Pb2ZrTiO6 (R3m), interstitial P; DD-RSH-CAM (remark: the guest may have taken a host atom's site); shortest P–Ti separation, defect charge -3 2.39 Å